Within r2SCAN, Bi migration by the vacancy mechanism in Pd2Si (P-62m) (on Pd's site, paired with a vacancy of Pd) is found to have a net Bader charge of the Bi atom in the transition state of 0.60 e, a magnetic moment of Bi at the transition state of 0 μ_B, a relaxation volume ΔV_rel at the transition state of 14.9 Å^3, a shortest Bi–Pd separation in the transition-state geometry of 2.70 Å and a shortest Bi–Si separation in the transition-state geometry of 2.97 Å.